{"formula": "Pt₂Cu", "case": "(0001) thin film, about 13 Å thick, with Pd for the outermost Pt", "xc": "LDA (VWN)", "remark": "doubtful", "DOS within ~0.2 eV of EF [states/eV per atom]": 0.965}
{"formula": "Bi5SbS3Te6", "case": "Se substituting for Te (site 2 of 6) in a sheet, 1 in 12", "xc": "MS0", "remark": "doubtful", "VBM depth below vacuum [eV]": 5.21}
{"formula": "Sc₃ZnN", "sg": "Imma", "case": "V_N (q = 0) defect, 30-atom cell, from the pure elements", "xc": "r2SCAN+D3(BJ)", "remark": "doubtful: it includes the strain energy of another functional's geometry", "formation energy E_f [eV]": 5.19}
{"formula": "Mn₂Fe₉Co", "sg": "P6̄m2", "case": "Ru_Fe defect (site 1 of 5), 11.1% Ru", "xc": "PBEsol+DMFT", "remark": "not the ground state", "maximum dynamically screened moment of a d shell in the paramagnetic state [μB]": 3.125, "largest instantaneous d-shell magnetic moment [μB]": 3.417}
{"formula": "YSc₂In₃N₆", "sg": "Pmmm", "case": "P_N defect (next to 2 In and 4 Sc), 1 in 12", "xc": "DD-r2SCANH", "computed max. energy gap near EF [eV]": 0.615, "computed E_LUMO − E_HOMO [eV]": 0.615}
{"formula": "IrCu₂Al₄", "sg": "Cmmm", "case": "V_Ir (q = 0) defect, 28-atom cell", "xc": "r2SCAN+SOC", "DOS within ~0.4 eV of EF [states/eV per atom]": 0.223}
{"formula": "In₄Ga₄S₃Se₅", "sg": "P3m1", "case": "V_In (q = 0) defect (site 4 of 4), 48-atom cell, from the pure elements", "xc": "rVV10", "formation energy E_f [eV]": 2.45}
{"formula": "Mg₄In₃(110) surface", "sg": "Immm", "case": "7.8 Å film", "xc": "MGGAC", "computed band gap [eV]": 0.00}
{"formula": "Y3ScO6", "sg": "R-3", "case": "Mn substituting for Y, 16.7% Mn", "xc": "DFT (PBEsol)", "total spin moment ms of the cell [μB]": 4, "maximum local spin moment [μB]": 3.312}
{"formula": "KNCO", "sg": "R3m", "case": "(11-20) surface, 12.5 Å film", "xc": "DFT (r2SCAN)", "E_vac − E_CBM [eV]": 0.99}
{"formula": "Pt₄Ni₃Ga(100) surface", "sg": "I4/mmm", "case": "7.7 Å film", "xc": "PET-OMat-S (machine-learned potential)", "surface energy per unit area [J m⁻²]": 1.89}
{"formula": "lisiguangite (CuPtBiS₃)", "case": "(001) face, 12.5 Å film", "xc": "DFT (PBEsol)", "surface energy per unit area [J m⁻²]": 0.38}
{"formula": "FePSe", "sg": "P21/c", "case": "(001) surface, 10.6 Å film", "xc": "DFT (PBEsol)", "E_vac − E_CBM [eV]": 5.05}
{"formula": "In₇AlPAs₇", "sg": "Pmm2", "case": "In_As (q = 0) defect (site 7 of 7), 32-atom cell", "xc": "vdW-DF2", "remark": "doubtful", "total spin moment ms of the cell [μB]": 0.373, "maximum local spin moment [μB]": 0.055}
{"formula": "beta-PtO2", "sg": "Pnnm", "case": "(110) surface, 6.4 Å film", "xc": "DFT (PBEsol)", "surface energy per unit area [J m⁻²]": 1.27}
{"formula": "Ca₃Ag₂Zn(101) surface", "sg": "P4/mmm", "case": "13.8 Å film", "xc": "DFT (LDA)", "remark": "doubtful: it includes the strain energy of another functional's geometry", "surface energy per unit area [J m⁻²]": 1.14}